Simulation summary

When Bi_N at the inversion domain boundary with the IDB* structure on the (10-10) plane in indium nitride (space group P6<sub>3</sub>mc, no. 186) (in the q = 0 charge state) is calculated with r²SCAN, the Bader charge on Bi at the site closest to the fault plane is -0.76 e, the nearest-neighbour distance of Bi at the site closest to the fault plane is 2.651 Å, the Bader charge of Bi far from the fault is -0.72 e, the distance between Bi and its closest neighboring atom, far from the fault is 2.663 Å and the relaxation volume at a bulk-like site far from the fault plane is 28.0 Å^3. We ran harmonic transition-state theory on rev-vdW-DF2 on the reaction HCl* + O* → OH* + Cl* on Al-terminated γ-TiAl(110) (remark: this method missed its lab check on barriers; a lower minimum than the products' lies just after the saddle) and found that its log10 of the reverse rate coefficient in s⁻¹ per surface site at 300 °C, for unit coverages of the reacting species is 10.5. When the oxidation of the Ge–Si bond in SiGe (modeled as the cluster Ge(SiH<sub>3</sub>)(OH)<sub>2</sub>-SiH<sub>3</sub>) by H<sub>2</sub>O<sub>2</sub> together with H<sub>3</sub>O⁺ in water (3 extra waters included explicitly, relative to the preassociated etchant at 1 M, multistep oxidation path) is calculated with LC-ωPBE-D3(BJ)/SMD//B3LYP-D4 (remark: this method missed its lab check; ωB97M-V's barriers for Ge and SiGe are far above those from measured etch rates), the maximum Gibbs energy rise from the reactants or any minimum to a later transition state at 25 °C is 101.8 kJ/mol and the lg(k/s⁻¹) per bond from Eyring theory at 25 °C and c(preassociated etchant) = 1 mol/L is -5.0. When the first transition state in the aqueous oxidation of the Si-Ge bond of Si(GeH3)(OH)2-GeH3 (a cluster model of SiGe) by peracetic acid (3 further explicit waters, etchant at 1 mol/L, multistep oxidation; at this point: Si-O forms and 2 H transfers) is calculated with ωB97M-V/SMD//B3LYP-D4, the Wiberg bond order (WBO) of the silicon–germanium bond to the leaving group is 0.88, the IAO-derived charge of the silicon center is 1.15 e, the IAO charge on the leaving Ge is 0.13 e and the Wiberg index of the developing Si···O bond is 0.26. When the band of the antisymmetric C-H stretch of CH3 bonded to C (mixed with the antisymmetric C-H stretch of CH2 bonded to C and S; the lower in wavenumber of 2 such; one mode per cell) at the reacting site after the step EtSH → SEt* + H* (EtSH dissociates at a bond to H) on Cu(111) with no preadsorbed species (0.9 nm² supercell) is calculated with GGA-PBEsol (remark: such values missed their lab check in r2SCAN+rVV10; the product may have lower forms), the harmonic normal-mode frequency is 2989 cm-1. When C54 TiSi2(001) under a thin melt-quenched SiO2 layer (layer of 38 atoms per nm², mean of 2 samples, 157 Å² surface cell, with a the shortest axis and c the longest) is calculated with PBEsol + Boltzmann transport (remark: the same calculation in r2SCAN missed its lab check on pure metals; a learned potential made the layer; the bare face reconstructs in this cell), the drift-momentum loss fraction 1 − p on electron scattering (specular = 0) is 0.731, the surface-scattering contribution to the resistivity–thickness product per surface, thick-film limit, averaged over current directions is 12.06 μΩ cm nm, the (ρ − ρ<sub>bulk</sub>)·d per surface of a thick film, current parallel to [100] is 13.46 μΩ cm nm and the (ρ − ρ<sub>bulk</sub>)·d per surface of a thick film, current parallel to [010] is 10.65 μΩ cm nm. We ran a collision-limit estimate on ωB97M-V//PBE0-D3(BJ) on the gas-phase reaction AgCl(C2H4) → AgCl + C2H4 (remark: not checked against measurements) and found that its log₁₀ of the upper-bound high-pressure-limit rate coefficient in s⁻¹ at 200 °C is 5.9, its log₁₀ of the upper-bound high-pressure-limit rate coefficient in s⁻¹ at 300 °C is 7.9 and its log₁₀ of the upper-bound high-pressure-limit rate coefficient in s⁻¹ at 400 °C is 9.2. When the reaction Ir(CH2CHCH2)3(g) + Al(C2H5)3(g) → IrAl(s) + 15/2 C2H4(g) is calculated with ωB97M-V with measured sublimation enthalpies and rev-vdW-DF2's formation energy of the solid (remark: this method missed its lab check), the enthalpy change of the reaction at 298 K is 0.54 eV. We ran HSE06 + Boltzmann transport with a constant mean free path on PdTa<sub>2</sub>Se<sub>6</sub> (space group C2/m, no. 12) (relaxed using the r2SCAN functional, b the shortest axis and a the longest) (remark: the same calculation in r2SCAN missed its lab check; without dispersion, so weakly bound layers or chains may lie too far apart; the mean Hall coefficient's sign depends on the scattering that is assumed; so anisotropic that a polycrystal's value can lie far from the mean; numerically unsure, as it hardly conducts in one direction) and found that its apparent carrier concentration from the magnitude of the mean Hall coefficient at 295 K is 0.0733 ×10²² cm⁻³. When Sn on Hf's site next to a vacancy of O in monoclinic HfO2 (space group P21/c) (charge +2, on the O site with 3 Hf at 2.04 to 2.14 Å, atom: Sn with 6 O at 2.02 to 2.15 Å, part of the defect) is calculated with r2SCAN ΔSCF (remark: such values missed their lab check, which had only other elements), the Sn 3d XPS chemical shift vs. Sn on the Hf site (q = 0) is 0.62 eV, the initial-state term of ΔE<sub>B</sub>(Sn 3d) (reference: Sn on the Hf site, defect charge 0) is 0.62 eV and the final-state contribution to the Sn 3d core-level shift relative to Sn on the Hf site in charge state 0 is 0.00 eV. When Sb substituting for Si at the (113) twin boundary in C54 TiSi2 (substituting on the most open Si site, one solute atom per 0.72 nm², with a the shortest axis and c the longest) is calculated with r²SCAN (remark: not checked against measurements), the energy change on moving the solute from a substitutional site in bulk TiSi<sub>2</sub> to the segregation site is -0.84 eV. When tetragonal (P42/nmc) HfO<sub>2</sub>:Eu with Eu at a cation-site fraction of 12.5% and compensating V_O at an O-site fraction of 3.12% (cell and ions relaxed to zero stress, single Hf<sub>28</sub>Eu<sub>4</sub>O<sub>62</sub> SQS cell) is calculated with HSE (remark: not checked against measurements; the tetragonal cell is distorted, and is tetragonal only on average; 4f levels left out), the calculated E<sub>gap</sub> (counting any defect levels) is 5.92 eV. When MoHCl<sub>4</sub>⁻(g) → MoHCl<sub>3</sub>(g) + Cl⁻(g) is calculated with ωB97M-V//ωB97X-D3(BJ) (remark: not checked against measurements), the reaction energy for dissociation at 0 K is 2.28 eV. We ran rev-vdW-DF2 on the surface reaction BH<sub>2</sub>N(CH<sub>3</sub>)<sub>2</sub>_ads → BHN(CH<sub>3</sub>)<sub>2</sub>_ads + H_ads on single-crystal Mo(110) (remark: this method missed its lab check) and found that its activation barrier relative to the adsorbed reactant is 0.50 eV and its transition-state level on the energy profile, with the gas-phase reactant as zero is -2.00 eV. When Ga in place of Zn at the 180° domain wall on (11-20) in wurtzite ZnO (the armchair inversion boundary, charge +1, one defect per 116 Å² of wall) is calculated with r2SCAN+rVV10, the shortest bond length of Ga at its most favorable position at the domain wall is 1.85 Å, the Bader charge on Ga at the lowest-energy domain-wall site is 1.91 e, the minimum bond length at Ga in the domain where the defect is lowest in energy is 1.86 Å and the Bader partial charge of the gallium atom in its preferred domain is 1.91 e. When the Si<sub>Zn</sub>-V<sub>Zn</sub> associate in B4 zinc oxide (charge +2, spin 1, about Cs symmetry, nucleus: Si with 4 O at 1.62 to 1.68 Å, part of the defect, 4.85 Å from the atom with the most spin) is calculated with HSE (remark: the isotropic part lacks core polarization), the ²⁹Si HFC A<sub>xx</sub> (principal value of smallest magnitude) is -0.12 MHz, the ²⁹Si principal hyperfine coupling constant (intermediate in magnitude) is 0.19 MHz and the ²⁹Si HF tensor principal value A<sub>ii</sub> (largest in magnitude) is 0.21 MHz. When an inhibitor layer of butyl(dimethylamino)dimethylsilane (bound by SiMe2(nBu)(NMe2) → SiC8H20N* + ½ H2) on bare W(110) (1.48 nm² cell) is calculated with rev-vdW-DF2//r2SCAN+rVV10 (remark: r2SCAN+rVV10 missed its lab check on layers' densities and losses), the reaction energy per molecule for raising the grafting density from 0 to 0.7 nm⁻² is -1.65 eV, the reaction energy per molecule for raising the grafting density from 0.7 to 1.3 nm⁻² is -1.51 eV, the reaction energy per molecule for raising the grafting density from 1.3 to 2 nm⁻² is -0.60 eV and the reaction energy per molecule for raising the grafting density from 2 to 2.7 nm⁻² is 0.07 eV. We ran BEEF-vdW on rescaled rev-vdW-DF2 geometries on Ti substituting for one Al atom at a depth of 2.1 Å in Al/Co-terminated CoAl(110) (remark: the same calculation in rev-vdW-DF2 missed its lab check on pure metals) and found that its substitutional energy of Ti at the Al site (μ_Ti and μ_Al from the pure solids) is -0.17 eV and its impurity segregation energy, E(this site) − E(same site type 4.1 Å deep) is -0.20 eV. When the reaction N-H* + Hf(NMe2)4 → N-Hf(NMe2)3* + HNMe2 (Hf(NMe2)4 = tetrakis(dimethylamido)hafnium) at a full inhibitor layer of bis(dimethylamino)dimethylsilane (bound by SiMe2(NMe2)2 + H* → SiC4H12N* + C2H7N; 2.0 per nm²), less one molecule per cell, on β-Si<sub>3</sub>N<sub>4</sub>(0001) with mixed OH/NH termination (6.0 and 6.0 groups per nm², respectively) (cell footprint 1.50 nm², gas pressure set to 10 Pa) is calculated with transition-state theory on HSE06-D3(BJ)//r2SCAN+rVV10 (remark: not checked against measurements; an unconfirmed saddle; other bonds change too; the slab has a lower form; with estimated vibrations), the log₁₀ of the net reaction rate per surface site (s⁻¹) at 150 °C, side reactions ignored is -12.6, the log₁₀ of the net reaction rate per surface site (s⁻¹) at 250 °C, side reactions ignored is -10.8 and the log₁₀ of the net reaction rate per surface site (s⁻¹) at 350 °C, side reactions ignored is -9.5. We ran harmonic transition-state theory on r2SCAN+rVV10//rev-vdW-DF2 on the surface reaction O<sub>2</sub>(ad) → 2 O(ad) on Ru(0001) with coadsorbed C<sub>2</sub>H<sub>5</sub> (2.9 nm⁻²) (1.02 nm² surface supercell) (remark: the same calculation in rev-vdW-DF2 missed its lab check on clean surfaces' barriers; the layer rearranges into a higher form than its reference, and a lower one may exist; the search may have missed a lower arrangement of the layer; any barrier to entering the layer is left out; no saddle, as the path falls straight to the products) and found that its log10 γ (reaction probability per gas-phase collision with the surface, no blocking by the layer, 300 °C) is 0.0. We ran r2SCAN ΔSCF on r2SCAN+rVV10 geometries on a Ti atom (bonded to 4 O, and to Ni of the surface) of intact adsorbed Ti(OMe)4 on clean NiAl(110) (surface coverage 1.08 nm⁻²) (remark: not checked against measurements; less sure for a transition metal in a compound) and found that its core-level Ti 2p3/2 binding-energy shift (relative to Ti bonded to 4 O in gaseous Ti(OMe)4, after adding the adsorbate-free surface's work function) is -2.27 eV, its initial-state part of the Ti 2p3/2 shift (relative to Ti bonded to 4 O in gaseous Ti(OMe)4, after adding the adsorbate-free surface's work function) is 1.46 eV and its final-state (screening) part of the Ti 2p3/2 shift (relative to Ti bonded to 4 O in gaseous Ti(OMe)4, after adding the adsorbate-free surface's work function) is -3.73 eV. We ran ωB97M-V//ωB97X-D3(BJ) on gaseous IrOF3 (name: trifluorooxoiridium) (remark: a ground state's spin is unsure) and found that its E(anion//anion) − E(anion//neutral) is -0.78 eV. When Ru on As's site in α-As2Te3 (space group C2/m) (on the 4i site with 6 Te neighbours at a mean 2.87 Å) is calculated with r2SCAN+rVV10 with HSE06 band edges (remark: spin-orbit coupling matters here, and is left out; less sure for a partly filled d or f shell; this method missed its lab check), the (-1/0) charge transition level above the VBM is 0.35 eV and the (-1/0) charge transition level below the CBM is 0.42 eV. When C2H4 adsorbed on bare Rh(111) (coverage 1.01 per nm², intact) is calculated with RPBE (remark: the same calculation in r2SCAN+rVV10 missed its lab check), the adsorption energy (negative if bound) is -0.57 eV. When bis(ethylcyclopentadienyl)ruthenium adsorbed on a full inhibitor layer of (dimethylamino)dimethyl(octyl)silane (bound by SiMe2(nOct)(NMe2) + H* → SiC10H23* + C2H7N; 0.7 per nm²) on methylated a-SiO<sub>2</sub> slab modeling SiOCH, bearing 2.8 Si-CH<sub>3</sub> groups and 1.4 OH groups per nm² (1.45 nm² surface unit cell) is calculated with optB88-vdW//r2SCAN+rVV10 (remark: not checked against measurements; one patch of a glass that a learned potential made; the slab may have a lower form), the molecular ΔE<sub>ads</sub> (negative for binding) is -0.93 eV. We ran r2SCAN+rVV10 on lithium ad-atom on a free-standing InSe sheet one layer thick (remark: depends on the cell's size; such values missed their lab check) and found that its (-1/0) charge transition level above the VBM is 2.32 eV, its (-1/0) charge transition level below the CBM is -0.25 eV and its charge-state transition energy E(0/-1) on the absolute vacuum scale is -3.95 eV. We ran ωB97M-V/SMD//B3LYP-D4 with 12 explicit outer waters on [Si(C<sub>6</sub>H<sub>4</sub>O<sub>2</sub>)<sub>2</sub>(OH)]⁻(aq) (trigonal bipyramidal, singlet, ligand bound by 4 phenolic O; ligand, in any protonation state: catecholate) and found that its summed IAO partial charge of the outer waters is -0.20 e. We ran r2SCAN + a Boltzmann size-effect model on Ni<sub>2</sub>SrGe (space group P6<sub>3</sub>/mmc, no. 194) ((0001)-oriented single crystal, current in the (0001) plane at 90° to [11-20], completely diffuse boundary scattering at the surfaces) (remark: not checked against measurements; its bulk resistivity comes from a calculation that missed its lab check) and found that its resistivity at 295 K for a film thickness of 5 nm is 10.1 μΩ cm, its resistivity at 295 K for a film thickness of 10 nm is 9.01 μΩ cm and its resistivity at 295 K for a film thickness of 20 nm is 8.39 μΩ cm. We ran HISS + transition-state theory with r2SCAN prefactors on O vacancy in amorphous In–Ga–Zn–O with a cation ratio In:Ga:Zn of 3:2:1 (N = 174 atoms, sample 6) (remark: a learned potential made the glass; not checked against measurements; the highest saddle's energy is only estimated) and found that its log₁₀(D / cm² s⁻¹) at 100 °C for E<sub>F</sub> = E<sub>CBM</sub>, including trapping at q = 0 is -21.6, its log₁₀(D / cm² s⁻¹) at 200 °C for E<sub>F</sub> = E<sub>CBM</sub>, including trapping at q = 0 is -17.1, its log₁₀(D / cm² s⁻¹) at 300 °C for E<sub>F</sub> = E<sub>CBM</sub>, including trapping at q = 0 is -14.1 and its log₁₀(D / cm² s⁻¹) at 400 °C for E<sub>F</sub> = E<sub>CBM</sub>, including trapping at q = 0 is -12.0. We ran LC-ωPBE-D3(BJ)/SMD//B3LYP-D4 on the HF + Ge(OH)(GeH<sub>3</sub>)(SiH<sub>3</sub>)<sub>2</sub> reaction yielding GeF(OH)(GeH<sub>3</sub>)(SiH<sub>3</sub>) + SiH<sub>4</sub> in water (in pure water, 1 M undissociated molecules, continuum solvation only) (remark: checked against only a few measurements; the continuum hydrates HF too weakly) and found that its reaction free energy at 25 °C is -49.4 kJ/mol. When an isolated pair of neutral K and Nb atoms (lowest electronic state found, spin-unrestricted) is calculated with scalar-relativistic ωB97M-V (remark: unlike r2SCAN's), the net number of unpaired spins at a separation of 0.3 Å is 4, the net number of unpaired spins at a separation of 0.35 Å is 2, the net number of unpaired spins at a separation of 0.6 Å is 0.00, the net number of unpaired spins at a separation of 0.8 Å is 0.00, the net number of unpaired spins at a separation of 2 Å is 4 and the net number of unpaired spins at a separation of 2.2 Å is 4. When the N_O defect in a-In-Ga-Zn-O with a cation ratio of In:Ga:Zn = 1:1:4 (O site with d(O–Ga) = 1.83 Å, d(O–Zn) = 1.98 Å, d(O–In) = 2.05 Å in the defect-free cell) is calculated with HISS (remark: a learned potential made the glass; not checked against measurements, and a related check on crystals missed; one site in one model), the (-1/+1) charge transition level below the CBM is 0.86 eV and the (-1/+1) charge transition level above the VBM is 2.28 eV.